Within TASK, a Si dangling bond (backed by two Si and one O) with As in place of the Si near the interface of SiO2 on Si0.75Ge0.25(001) strained to Si (0.8 Å from interface 2 on the Si$_{0.75}$Ge$_{0.25}$ side) (remark: one site in one model; shallow levels aren't counted) is found to have a lowest-energy charge state over the entire Si$_{0.75}$Ge$_{0.25}$ bandgap of 0.00 e.